monoclinic hafnium dioxide, (Ti_Hf + V_O) complex, charge +1, spin 1/2, on the O site with 3 Hf at a mean 2.08 Å, about C1 symmetry, nucleus: Hf with 7 O at 2.06 to 2.27 Å, 3.32 Å from the atom with the most spin; hybrid DFT (HSE06) (remark: hardly checked against measurements for such a metal; the isotropic part lacks core polarization); isotropic ¹⁷⁷Hf hyperfine coupling a 10.8 MHz; axial ¹⁷⁷Hf hyperfine coupling b (A∥ = a + 2b) 0.40 MHz